Within r²SCAN, ordered Sn<sub>0.5</sub>Ge<sub>0.25</sub>Si<sub>0.25</sub> (Pm) is found to have a calculated E<sub>g</sub> of 0.00 eV.

The point defect Sb<sub>As</sub> in Sc<sub>4</sub>AsSe<sub>3</sub> (I4/mmm) (1 out of 4) was studied in r²SCAN, where its unit-cell edge length a equals 5.494 Å, its cell length c equals 11.04 Å, its mean dopant-site bond length (CN = 6) equals 2.845 Å and its ΔV<sub>atom</sub>/V<sub>atom</sub> equals 1.523 %.